DFT results

Compound  Symmetry  System  Theory  Remark  Result
β-Ga2O3  C2/m  Be on Ga's site next to In on Ga's site, charge 0, spin 1/2, on the Ga site with 4 O at a mean 1.84 Å and the Ga site with 6 O at a mean 2.00 Å, about C1 symmetry, nucleus: O with 1 Be at 1.61 Å and 2 Ga at 1.83 to 1.94 Å, 2.55 Å from the atom with the most spin  r²SCAN on HSE06 geometries  in a test radical the isotropic part was over 25% off the all-electron value  ¹⁷O Fermi contact term -13.2 MHz; A_dip(¹⁷O) (A∥ = A_iso + 2A_dip) -15.3 MHz
rutile GeO2  P42/mnm  Os on Ge's site, charge 0, spin 1, about D2h symmetry, nucleus: O with 3 Ge at 1.86 to 1.93 Å, 3.47 Å from the atom with the most spin, mean of 4 alike  PBEsol on HSE06 geometries  -  ¹⁷O Fermi contact term -2.26 MHz; A_dip(¹⁷O) (A∥ = A_iso + 2A_dip) -0.31 MHz; nuclear quadrupole coupling constant of ¹⁷O 7.78 MHz; integrated spin magnetization in the atom's Voronoi volume 0.003 electrons
rutile TiO2  #136  Hg_{Ti} center, charge -1, spin 1/2, about Ci symmetry, nucleus: O with 3 Ti at 1.93 to 1.99 Å, 4.59 Å from the atom with the most spin, mean of 4 alike  HSE06 hybrid DFT  this charge is never the stable one  ¹⁷O Fermi contact term -1.95 MHz; A_dip(¹⁷O) (A∥ = A_iso + 2A_dip) -2.09 MHz; nuclear quadrupole coupling constant of ¹⁷O 1.77 MHz; electric field gradient asymmetry parameter 0.72; integrated spin magnetization in the atom's Voronoi volume 0.012 electrons; p contribution to the site's PAW-sphere spin magnetisation 0.011 electrons
monoclinic HfO2  #14  nearest-neighbor Zr_{Hf}–V_{O} pair, charge +1, spin 1/2, on the O site with 3 Hf at a mean 2.08 Å, about C1 symmetry, nucleus: O with 4 Hf at 2.11 to 2.31 Å, 4.39 Å from the atom with the most spin  DD-PBE0 on HSE06 geometries  -  ¹⁷O Fermi contact term -12.1 MHz; A_dip(¹⁷O) (A∥ = A_iso + 2A_dip) -4.19 MHz; nuclear quadrupole coupling constant of ¹⁷O -0.75 MHz; integrated spin magnetization in the atom's Voronoi volume 0.065 electrons
α-Al2O3  R-3c  Cl on O's site next to Ga on Al's site, charge 0, spin 1/2, about C1 symmetry, nucleus: O with 3 Al at 1.81 to 1.93 Å, 2.42 Å from the atom with the most spin  r²SCAN on HSE06 geometries  this charge is never the stable one; in a test radical the isotropic part was over 25% off the all-electron value  ¹⁷O Fermi contact term -34.8 MHz; A_dip(¹⁷O) (A∥ = A_iso + 2A_dip) -4.77 MHz
HfZrO4  Pc  Al on Hf's site next to Ta on Hf's site, polar orthorhombic phase, Hf and Zr in alternate (001) planes, charge -1, spin 1/2, about C1 symmetry, nucleus: O with 1 Ta at 2.11 Å, 2 Zr at 2.13 to 2.27 Å and 1 Hf at 2.27 Å, 2.11 Å from the atom with the most spin  PBEsol on HSE06 geometries  -  ¹⁷O Fermi contact term 1.66 MHz; A_dip(¹⁷O) (A∥ = A_iso + 2A_dip) -3.01 MHz; nuclear quadrupole coupling constant of ¹⁷O 0.94 MHz; integrated spin magnetization in the atom's Voronoi volume 0.039 electrons
hexagonal La2O3  -  nearest-neighbor F_{O}–Ge_{La} pair, charge -1, spin 1/2, on the O site with 4 La at a mean 2.39 Å, about C1 symmetry, nucleus: O with 1 Ge at 1.99 Å and 5 La at 2.63 to 2.96 Å, 1.99 Å from the atom with the most spin  r²SCAN on HSE06 geometries  this charge is never the stable one; in a test radical the isotropic part was over 25% off the all-electron value  ¹⁷O Fermi contact term -10.1 MHz; A_dip(¹⁷O) (A∥ = A_iso + 2A_dip) -6.49 MHz
monoclinic ZrO2  P21/c  N on O's site next to Sc on Zr's site, charge +1, spin 1/2, on the O site with 3 Zr at a mean 2.09 Å, about C1 symmetry, nucleus: O with 3 Zr at 2.06 to 2.13 Å, 2.75 Å from the atom with the most spin  DD-PBE0 on HSE06 geometries  -  ¹⁷O Fermi contact term -8.14 MHz; A_dip(¹⁷O) (A∥ = A_iso + 2A_dip) -4.45 MHz; nuclear quadrupole coupling constant of ¹⁷O -0.84 MHz; integrated spin magnetization in the atom's Voronoi volume 0.025 electrons
bixbyite In2O3  #206  nearest-neighbor C_{O}–Ti_{In} pair, charge +2, spin 1/2, on the In site with 6 O at a mean 2.19 Å, about C1 symmetry, nucleus: O with 1 C at 1.37 Å and 1 Ti at 2.00 Å, 1.37 Å from the atom with the most spin  r²SCAN on HSE06 geometries  in a test radical the isotropic part was over 25% off the all-electron value  ¹⁷O Fermi contact term -32.5 MHz; A_dip(¹⁷O) (A∥ = A_iso + 2A_dip) -28.1 MHz
cubic Y2O3  -  Sb_{Y} center, charge +1, spin 1/2, on the Y site with 6 O at a mean 2.28 Å, about C3 symmetry, nucleus: O with 1 Sb at 2.22 Å and 3 Y at 2.29 to 2.35 Å, 2.22 Å from the atom with the most spin, mean of 3 alike  HSE06 hybrid DFT  this charge is never the stable one  ¹⁷O Fermi contact term -78.6 MHz; A_dip(¹⁷O) (A∥ = A_iso + 2A_dip) -17.7 MHz; nuclear quadrupole coupling constant of ¹⁷O -3.96 MHz; electric field gradient asymmetry parameter 0.14; integrated spin magnetization in the atom's Voronoi volume 0.120 electrons; s-projected spin magnetization within the atom's PAW sphere 0.009 electrons
low quartz (SiO2)  -  nearest-neighbor Ge_{Si}–S_{O} pair, charge +1, spin 1/2, about C1 symmetry, nucleus: O with 2 Si at 1.62 Å, 3.31 Å from the atom with the most spin  HSE06 hybrid DFT  -  ¹⁷O Fermi contact term -5.05 MHz; A_dip(¹⁷O) (A∥ = A_iso + 2A_dip) -2.02 MHz; nuclear quadrupole coupling constant of ¹⁷O -5.27 MHz; electric field gradient asymmetry parameter 0.38; integrated spin magnetization in the atom's Voronoi volume 0.014 electrons; s-projected spin magnetization within the atom's PAW sphere 0.001 electrons
HfSiO4  I41/amd  Si on Hf's site next to a vacancy of O, charge +1, spin 1/2, about Cs symmetry, nucleus: O with 2 Si at 1.65 to 1.98 Å and 1 Hf at 2.25 Å, 3.98 Å from the atom with the most spin  PBEsol on HSE06 geometries  this charge is never the stable one  ¹⁷O Fermi contact term -6.52 MHz; A_dip(¹⁷O) (A∥ = A_iso + 2A_dip) -1.03 MHz; nuclear quadrupole coupling constant of ¹⁷O 4.83 MHz; integrated spin magnetization in the atom's Voronoi volume 0.024 electrons
wurtzite ZnO  P63mc  Cu on Zn's site next to S on O's site, charge 0, spin 1/2, about Cs symmetry, nucleus: O with 4 Zn at 1.98 to 1.99 Å, 2.85 Å from the atom with the most spin  HSE06 hybrid DFT  -  ¹⁷O Fermi contact term -4.09 MHz; A_dip(¹⁷O) (A∥ = A_iso + 2A_dip) -1.57 MHz; nuclear quadrupole coupling constant of ¹⁷O 0.42 MHz; electric field gradient asymmetry parameter 0.07; integrated spin magnetization in the atom's Voronoi volume 0.008 electrons; s-projected spin magnetization within the atom's PAW sphere 0.001 electrons
MgO  Fm-3m  Ti on Mg's site next to interstitial H, charge 0, spin 1/2, about Cs symmetry, nucleus: O with 5 Mg at 2.00 to 2.25 Å, 1 H at 2.01 Å and 1 Ti at 2.18 Å, 2.18 Å from the atom with the most spin  DD-PBE0 on HSE06 geometries  -  ¹⁷O Fermi contact term 4.62 MHz; A_dip(¹⁷O) (A∥ = A_iso + 2A_dip) -4.64 MHz; integrated spin magnetization in the atom's Voronoi volume 0.022 electrons
indium gallium zinc oxide InGaZnO4  #10  nearest-neighbor W_{In}–V_{Zn} pair, Ga and Zn ordered in rows, charge 0, spin 1/2, on the In site with 6 O at a mean 2.19 Å, about C1 symmetry, nucleus: O with 1 Ga at 1.92 Å, 2 In at 2.16 to 2.19 Å and 1 W at 2.60 Å, 2.6 Å from the atom with the most spin  PBEsol on HSE06 geometries  sensitive to the k-mesh; rough, as it's sensitive to the k-mesh  ¹⁷O Fermi contact term -16.6 MHz; A_dip(¹⁷O) (A∥ = A_iso + 2A_dip) -1.38 MHz